Compound & Symmetry & System & Theory & Remark & Result \\
\hline
MnSnSb2O8 & Cmmm & (010)-oriented surface, slab thickness = 3.4 Å & r2SCAN & not the ground state & density of electronic states g(E) within roughly 0.2 eV on either side of the Fermi level 0.073 states/eV per atom; spin polarisation near the Fermi level -39.39 %; largest atomic spin magnetic moment 3.285 μB \\
Pb6Se5Te & Pmmm & Br substituting for Se (site 2 of 3), 1 in 20 & MS1 & doubtful: it includes the strain energy of another functional's geometry & substitution energy E_sub -0.25 eV \\
ordered Sn0.2Ge0.8S0.4Te0.6 & R3m & - & PET-OMAD-S (machine-learned potential) & - & elastic stiffness constant C44 28.52 GPa; Hill-averaged Poisson ratio 0.282; isotropic aggregate V_P 3.407 km s⁻¹; transverse acoustic velocity v_T in polycrystalline form 1.878 km s⁻¹; elastic Debye temperature θ_D 215.1 K \\
Ca2PtAu & P4/mmm & - & r2SCAN & - & unit-cell parameter a 3.541 Å; length of lattice vector c 7.059 Å \\